{"formula": "AgGa(SeO3)2", "sg": "#164", "case": "temperature: 300", "xc": "Boltzmann equation in r2SCAN", "avg. lattice thermal conductivity (LTC) at 300 K with the r2SCAN meta-GGA [W m⁻¹ K⁻¹]": 1.38}
{"formula": "Li2LuON", "sg": "#156", "case": "temperature: 300", "xc": "Boltzmann equation in r2SCAN", "avg. lattice thermal conductivity (LTC) at 300 K with the r2SCAN meta-GGA [W m⁻¹ K⁻¹]": 8.7, "smallest eigenvalue of the κ_L tensor at 300 K (r2SCAN-BTE) [W m⁻¹ K⁻¹]": 5.66, "max-to-min anisotropy ratio of the phonon thermal conductivity at 300 K from r²SCAN BTE calculations": 1.81, "mean relative phonon linewidth at 300 K (BTE, r2SCAN) [%]": 2.7, "ratio of coherence conductivity κ_c to total lattice thermal conductivity κ_L at 300 K (BTE with the r2SCAN functional) [%]": 3}
{"formula": "sodium tin oxide (Na2Sn2O5)", "sg": "#63", "case": "temperature: 300", "xc": "Boltzmann equation in r2SCAN", "avg. lattice thermal conductivity (LTC) at 300 K with the r2SCAN meta-GGA [W m⁻¹ K⁻¹]": 6.23, "smallest eigenvalue of the κ_L tensor at 300 K (r2SCAN-BTE) [W m⁻¹ K⁻¹]": 2.64, "max-to-min anisotropy ratio of the phonon thermal conductivity at 300 K from r²SCAN BTE calculations": 4.64, "mean relative phonon linewidth at 300 K (r2SCAN) [%]": 2.3, "ratio of coherence conductivity κ_c to total lattice thermal conductivity κ_L at 300 K (BTE with the r2SCAN functional) [%]": 6}
{"formula": "RbSrBiO3", "sg": "P63", "case": "temperature: 300", "xc": "Boltzmann equation in r2SCAN", "avg. lattice thermal conductivity (LTC) at 300 K with the r2SCAN meta-GGA [W m⁻¹ K⁻¹]": 1.12}
{"formula": "lithium magnesium tungsten nitride (Li4MgWN4)", "sg": "#59", "case": "temperature: 300", "xc": "Boltzmann equation in r2SCAN", "avg. lattice thermal conductivity (LTC) at 300 K with the r2SCAN meta-GGA [W m⁻¹ K⁻¹]": 10.5, "smallest eigenvalue of the κ_L tensor at 300 K (r2SCAN-BTE) [W m⁻¹ K⁻¹]": 7.91, "max-to-min anisotropy ratio of the phonon thermal conductivity at 300 K from r²SCAN BTE calculations": 1.54, "mean relative phonon linewidth at 300 K (BTE, r2SCAN) [%]": 1.4, "ratio of coherence conductivity κ_c to total lattice thermal conductivity κ_L at 300 K (BTE with the r2SCAN functional) [%]": 4}
{"formula": "Cs2PoO3", "sg": "#14", "case": "temperature: 300", "xc": "Boltzmann equation in r2SCAN", "avg. lattice thermal conductivity (LTC) at 300 K with the r2SCAN meta-GGA [W m⁻¹ K⁻¹]": 0.67, "smallest eigenvalue of the κ_L tensor at 300 K (r2SCAN-BTE) [W m⁻¹ K⁻¹]": 0.51, "max-to-min anisotropy ratio of the phonon thermal conductivity at 300 K from r²SCAN BTE calculations": 1.51, "mean relative phonon linewidth at 300 K (BTE, r2SCAN) [%]": 5.8, "ratio of coherence conductivity κ_c to total lattice thermal conductivity κ_L at 300 K (BTE with the r2SCAN functional) [%]": 30}
{"formula": "brookite (TiO2)", "case": "temperature: 300", "xc": "Boltzmann equation in r2SCAN", "avg. lattice thermal conductivity (LTC) at 300 K with the r2SCAN meta-GGA [W m⁻¹ K⁻¹]": 5.6, "smallest eigenvalue of the κ_L tensor at 300 K (r2SCAN-BTE) [W m⁻¹ K⁻¹]": 5.41, "max-to-min anisotropy ratio of the phonon thermal conductivity at 300 K from r²SCAN BTE calculations": 1.09, "mean relative phonon linewidth at 300 K (BTE, r2SCAN) [%]": 3.6, "ratio of coherence conductivity κ_c to total lattice thermal conductivity κ_L at 300 K (BTE with the r2SCAN functional) [%]": 17, "observed": "TiO2 (P42/mnm): thermal conductivity 8.4 W/(m K) (polycrystal, 300 K, sample density 4.175 g/cm3)"}
{"formula": "spinel MgRh2O4", "sg": "#227", "case": "temperature: 300", "xc": "Boltzmann equation in r2SCAN", "avg. lattice thermal conductivity (LTC) at 300 K with the r2SCAN meta-GGA [W m⁻¹ K⁻¹]": 55.9, "smallest eigenvalue of the κ_L tensor at 300 K (r2SCAN-BTE) [W m⁻¹ K⁻¹]": 55.93, "max-to-min anisotropy ratio of the phonon thermal conductivity at 300 K from r²SCAN BTE calculations": 1.00, "mean relative phonon linewidth at 300 K (BTE, r2SCAN) [%]": 0.5, "ratio of coherence conductivity κ_c to total lattice thermal conductivity κ_L at 300 K (BTE with the r2SCAN functional) [%]": 1}
{"formula": "thorium platinum germanide (ThPtGe)", "sg": "#216", "case": "temperature: 300", "xc": "Boltzmann equation in r2SCAN", "avg. lattice thermal conductivity (LTC) at 300 K with the r2SCAN meta-GGA [W m⁻¹ K⁻¹]": 1.46, "smallest eigenvalue of the κ_L tensor at 300 K (r2SCAN-BTE) [W m⁻¹ K⁻¹]": 1.46, "max-to-min anisotropy ratio of the phonon thermal conductivity at 300 K from r²SCAN BTE calculations": 1.00, "mean relative phonon linewidth at 300 K (BTE, r2SCAN) [%]": 4.2, "ratio of coherence conductivity κ_c to total lattice thermal conductivity κ_L at 300 K (BTE with the r2SCAN functional) [%]": 7}
{"formula": "lithium barium cerium oxide (Li2Ba2CeO5)", "sg": "#12", "xc": "Boltzmann equation in r2SCAN", "avg. lattice thermal conductivity (LTC) at 300 K with the r2SCAN meta-GGA [W m⁻¹ K⁻¹]": 3.64}
{"formula": "stibiocolumbite (NbSbO4)", "case": "temperature: 300", "xc": "Boltzmann equation in r2SCAN", "avg. lattice thermal conductivity (LTC) at 300 K with the r2SCAN meta-GGA [W m⁻¹ K⁻¹]": 1.93, "smallest eigenvalue of the κ_L tensor at 300 K (r2SCAN-BTE) [W m⁻¹ K⁻¹]": 1.53, "max-to-min anisotropy ratio of the phonon thermal conductivity at 300 K from r²SCAN BTE calculations": 1.60, "mean relative phonon linewidth at 300 K (r2SCAN) [%]": 3.4, "ratio of coherence conductivity κ_c to total lattice thermal conductivity κ_L at 300 K (BTE with the r2SCAN functional) [%]": 30}
{"formula": "Na3SbO4", "sg": "#13", "xc": "Boltzmann equation in r2SCAN", "avg. lattice thermal conductivity (LTC) at 300 K with the r2SCAN meta-GGA [W m⁻¹ K⁻¹]": 3.36}
{"formula": "Li2CaSiO4", "sg": "#121", "case": "temperature: 300", "xc": "Boltzmann equation in r2SCAN", "avg. lattice thermal conductivity (LTC) at 300 K with the r2SCAN meta-GGA [W m⁻¹ K⁻¹]": 7.91, "smallest eigenvalue of the κ_L tensor at 300 K (r2SCAN-BTE) [W m⁻¹ K⁻¹]": 5.84, "max-to-min anisotropy ratio of the phonon thermal conductivity at 300 K from r²SCAN BTE calculations": 1.53, "mean relative phonon linewidth at 300 K (BTE, r2SCAN) [%]": 1.7, "ratio of coherence conductivity κ_c to total lattice thermal conductivity κ_L at 300 K (BTE with the r2SCAN functional) [%]": 5}
{"formula": "Rb2PtP2", "sg": "Cmcm", "case": "temperature: 300", "xc": "Boltzmann equation in r2SCAN", "avg. lattice thermal conductivity (LTC) at 300 K with the r2SCAN meta-GGA [W m⁻¹ K⁻¹]": 0.66}
{"formula": "Mg2TiO4", "sg": "P4122", "case": "temperature: 300", "xc": "Boltzmann equation in r2SCAN", "avg. lattice thermal conductivity (LTC) at 300 K with the r2SCAN meta-GGA [W m⁻¹ K⁻¹]": 12.4, "smallest eigenvalue of the κ_L tensor at 300 K (r2SCAN-BTE) [W m⁻¹ K⁻¹]": 12.14, "max-to-min anisotropy ratio of the phonon thermal conductivity at 300 K from r²SCAN BTE calculations": 1.06, "mean relative phonon linewidth at 300 K (BTE, r2SCAN) [%]": 1.7, "ratio of coherence conductivity κ_c to total lattice thermal conductivity κ_L at 300 K (BTE with the r2SCAN functional) [%]": 7}
{"formula": "K4MgCl6", "sg": "R-3c", "case": "temperature: 300", "xc": "Boltzmann equation in r2SCAN", "avg. lattice thermal conductivity (LTC) at 300 K with the r2SCAN meta-GGA [W m⁻¹ K⁻¹]": 0.65, "smallest eigenvalue of the κ_L tensor at 300 K (r2SCAN-BTE) [W m⁻¹ K⁻¹]": 0.57, "max-to-min anisotropy ratio of the phonon thermal conductivity at 300 K from r²SCAN BTE calculations": 1.38, "mean relative phonon linewidth at 300 K (BTE, r2SCAN) [%]": 6.3, "ratio of coherence conductivity κ_c to total lattice thermal conductivity κ_L at 300 K (BTE with the r2SCAN functional) [%]": 38}
{"formula": "delafossite CuCoO2", "sg": "R-3m", "case": "temperature: 300", "xc": "Boltzmann equation in r2SCAN", "avg. lattice thermal conductivity (LTC) at 300 K with the r2SCAN meta-GGA [W m⁻¹ K⁻¹]": 108.1}
{"formula": "yttrium platinum antimonide (YPtSb)", "sg": "#216", "xc": "Boltzmann equation in r2SCAN", "avg. lattice thermal conductivity (LTC) at 300 K with the r2SCAN meta-GGA [W m⁻¹ K⁻¹]": 4.18}
{"formula": "barium titanium tin oxide (Ba2TiSnO6)", "sg": "#225", "case": "temperature: 300", "xc": "Boltzmann equation in r2SCAN", "avg. lattice thermal conductivity (LTC) at 300 K with the r2SCAN meta-GGA [W m⁻¹ K⁻¹]": 8.2}
{"formula": "CsSbO2", "sg": "#15", "case": "temperature: 300", "xc": "Boltzmann equation in r2SCAN", "avg. lattice thermal conductivity (LTC) at 300 K with the r2SCAN meta-GGA [W m⁻¹ K⁻¹]": 1.38}
{"formula": "double perovskite NaBa2IO6", "case": "temperature: 300", "xc": "Boltzmann equation in r2SCAN", "avg. lattice thermal conductivity (LTC) at 300 K with the r2SCAN meta-GGA [W m⁻¹ K⁻¹]": 4.04}
{"formula": "RaBrF", "sg": "#129", "case": "temperature: 300", "xc": "Boltzmann equation in r2SCAN", "avg. lattice thermal conductivity (LTC) at 300 K with the r2SCAN meta-GGA [W m⁻¹ K⁻¹]": 2.12}
{"formula": "yttrium vanadium oxide (YVO4)", "sg": "#141", "case": "temperature: 300", "xc": "Boltzmann equation in r2SCAN", "avg. lattice thermal conductivity (LTC) at 300 K with the r2SCAN meta-GGA [W m⁻¹ K⁻¹]": 9.2, "smallest eigenvalue of the κ_L tensor at 300 K (r2SCAN-BTE) [W m⁻¹ K⁻¹]": 8.13, "max-to-min anisotropy ratio of the phonon thermal conductivity at 300 K from r²SCAN BTE calculations": 1.39, "mean relative phonon linewidth at 300 K (BTE, r2SCAN) [%]": 1.9, "ratio of coherence conductivity κ_c to total lattice thermal conductivity κ_L at 300 K (BTE with the r2SCAN functional) [%]": 5, "observed": "thermal conductivity 9.5 W/(m K) (single crystal, along c, undoped, approximate literature average)"}
{"formula": "strontium molybdenum oxide (SrMoO4)", "sg": "#141", "case": "temperature: 300", "xc": "Boltzmann equation in r2SCAN", "avg. lattice thermal conductivity (LTC) at 300 K with the r2SCAN meta-GGA [W m⁻¹ K⁻¹]": 3.49, "observed": "SrMoO4 (scheelite, I41/a): thermal conductivity 0.04 W/(cm K), or 4 W/(m K) (single crystal, along a)"}